{"compound": "Zr4CoAg", "space_group": "No. 124", "system": "(101) facet, 4.1 Å thick", "method": "HSE06", "remark": "doubtful: the k-mesh, or the interpolation on it, may be too coarse", "WF [eV]": 3.39}